compound	theory	remark	bond dissociation energy at 0 K [eV]
the gas-phase dissociation Te(NH2)(NEtMe) → Te(NH2) + NEtMe	ωB97M-V//ωB97X-D3(BJ)	not checked against measurements	1.79
the gas-phase dissociation IrO2F → IrOF + O	ωB97M-V//ωB97X-D3(BJ)	not checked against measurements	4.04